In experiments on ZnS (P63mc), the band gap is 3.91 eV (2H, 2 K, gap at Gamma). We ran DFT-LDA on wurtzite ZnS [P63mc] and found that its calculated energy gap is 2.45 eV.
When ScGaAl2N4 [P3m1] is calculated with PET-OMAD-S (machine-learned potential), the formation enthalpy is -1.28 eV per atom.
We ran DFT (PBEsol) on NaLiS2 [P3m1, #156] (+0.5% biaxial strain in the (0001) plane) and found that its a-axis length is 4.242 Å, its cell length c is 9.822 Å, its crystallographic density D_x is 2.041 g/cm³, its mean nearest-neighbour distance is 2.448 Å, its shortest Na–neighbor distance in the first coordination shell is 2.677 Å and its maximum first-shell Na–neighbour separation r_max is 2.870 Å.
We ran rVV10 on In2ClI [Amm2, #38] and found that its electron band mass is 0.25 mₑ.